## α-quartz SiO2 (space group P3221), P on Si's site next to interstitial H, net spin 1 μB at charge -1 and 0 μB at charge -2, in a metastable form at charge -1
HISS results
remark: one charge is never the lowest (negative U); the pair isn't bound at some charges; such barriers missed their lab check, and real ones can be far lower
Eb,n (classical, CC diagram, q = -1 before capture): 0.27 eV
electron capture barrier from Marcus theory (initial charge state -1): 0.30 eV
Marcus-theory energy barrier to hole capture, initial charge -2: 1.97 eV

## In/Ru(10-10) (single adatom)
transition-state theory on PBEsol results
remark: the same calculation in r2SCAN+rVV10 missed its lab check on barriers
surface-diffusion hop rate per path, second-lowest-barrier direction, 25 °C: 0.025 s⁻¹
surface-diffusion hop rate per path, second-lowest-barrier direction, 100 °C: 16 s⁻¹
surface-diffusion hop rate per path, second-lowest-barrier direction, 250 °C: 24000 s⁻¹
surface-diffusion hop rate per path, second-lowest-barrier direction, 400 °C: 1.4e+06 s⁻¹

## β-Ga₂O₃ (010) surface without adsorbates, surface O atom (bonded to 4 Ga; 1.6 Å below the adsorbate-free surface's top heavy atom) beside reacted AlMe3 (split into C2H6Al (on Ga and O) and CH3 (on Ga)), adsorbate coverage of 0.73 per nm²
HSE06 ΔSCF on r2SCAN+rVV10 geometries results
remark: its lab check passed, but had no case like this; the surface is metastable, as it has a lower form; other products may be lower
EB(O 1s) (adsorbate-free surface E_vac = 0, calibrated to one experimental line): 536.82 eV
O 1s BE shift from the substrate signal: 0.53 eV

## gaseous FeI(CO)3, name: tricarbonyliodoiron
CCSD(T)//ωB97X-D3(BJ) results
remark: not checked against measurements; a ground state's spin is unsure
vertical IE: 8.43 eV

## silicon carbide (space group #216), O substituting for C at an intrinsic stacking fault (ISF) on (111), charge state 0
PBEsol on rescaled r2SCAN geometries (VASP) results
remark: not checked against measurements; the charge may not stay on the guest; a lower structure may be missing
E_seg at the site nearest the fault plane, negative for binding: 0.740 eV
ΔE_seg (most favorable site near the fault, negative = segregation favored): 0.251 eV

## RP-structured Ba₄Zr₃O₁₀, (001) thin film, biaxial strain ε = +2%, Cmce symmetry, ideal Ruddlesden–Popper axes, a ≤ b
PBEsol on r2SCAN+rVV10 geometries results
remark: not checked against measurements
average a-axis dynamical effective charge of barium: 2.62 e
mean Born charge of barium in the b direction: 2.62 e
average c-axis Born charge of barium: 2.89 e
average a-axis dynamical effective charge of zirconium: 5.88 e
mean Born charge of zirconium in the b direction: 5.88 e
average c-axis Born charge of zirconium: 5.88 e

## glassy TiSi₂O₆, one Xe atom
transition-state theory on r2SCAN+rVV10 results
remark: not checked against measurements; a learned potential made the glass; uncertain by an order of magnitude or more; a real film may be far more permeable
log₁₀[P/(mol m⁻¹ s⁻¹ Pa⁻¹)] for the dilute gas at 25 °C, 5-cell median: -60.7
log₁₀[P/(mol m⁻¹ s⁻¹ Pa⁻¹)] for the dilute gas at 200 °C, 5-cell median: -43.6
log₁₀[P/(mol m⁻¹ s⁻¹ Pa⁻¹)] for the dilute gas at 400 °C, 5-cell median: -35.0
log₁₀[P/(mol m⁻¹ s⁻¹ Pa⁻¹)] for the dilute gas at 900 °C, 5-cell median: -26.2

## glassy GeO₂, one N2 molecule, static geometry at the minimum-energy site of one simulation cell, centre 2.89 Å from the closest atom of the guest-free glass, closest contact N···O = 2.94 Å
r2SCAN+rVV10 results
remark: a learned potential made the glass
net AIM charge on the molecule: -0.01 e
bond length of the molecule: 1.112 Å
greatest distance moved by any atom of the glass: 0.10 Å
strain energy of the glass network: 0.01 eV

## Si-N bond-breaking reaction in wet etching of silicon nitride by aqueous F⁻ (cluster model SiF₃-NHSiH₃), 4 additional explicit water molecules, 1 M etchant, associative mechanism
ωB97M-V/C-PCM//B3LYP-D4 results
remark: this method missed its lab check
G(reactant complex) − G(separated reactants) at 25 °C: 21.3 kJ mol⁻¹
ΔG‡(TS1) vs. separated reactants (Si–F formation, 25 °C): 26.3 kJ mol⁻¹
free energy of intermediate 1 (adduct) at 25 °C with respect to the separated reactants: -37.8 kJ mol⁻¹
G_rel(TS2) at 25 °C (Si–O bond making, isolated reactants = 0): -7.7 kJ mol⁻¹
Gibbs free energy change from the separated reactants to the second intermediate, an adduct, at 25 °C: -11.1 kJ mol⁻¹
relative free energy of TS3 (2 H transfers, 25 °C, isolated reactants = 0): 3.2 kJ mol⁻¹

## a-Ga-Zn-O (cation ratio Ga:Zn = 1:2), Ga atom (bonded to 4 O; 3.46 Å from the defect) at interstitial H (charge -1; as H on metal; nearest metals Ga at 1.6 Å, Zn at 2.9 Å, Zn at 3.1 Å, Ga at 3.2 Å and Zn at 3.4 Å)
r2SCAN results
remark: such values missed their lab check; a learned potential made the glass; usually not the lowest form at this charge
C_Q(⁷¹Ga): 13.8 MHz
EFG asymmetry parameter η: 0.86

## amorphous InGaZnO₄ containing an O_i defect, at a site where it rests at charge 0 as a peroxide ion, with O bonded to Ga at 1.87 Å, Zn at 2.24 Å, and O bonded to Zn at 2.02 Å, Zn at 2.17 Å, In at 2.31 Å
r2SCAN results
remark: a learned potential made the glass; not checked against measurements, and a related check on crystals missed; the RPA puts such levels lower in energy; one site in one model; includes a lasting rearrangement of the glass
(0/-2) transition level below the conduction band: 0.86 eV

## a-In-Ga-O (cation ratio In:Ga = 3:1), Ga atom (bonded to 5 O at 1.82 to 2.22 Å), quenched, defect-free, sample ID 7
LAK on r2SCAN geometries results
remark: such values missed their lab check; a learned potential made the glass
C_Q(⁷¹Ga): 16.3 MHz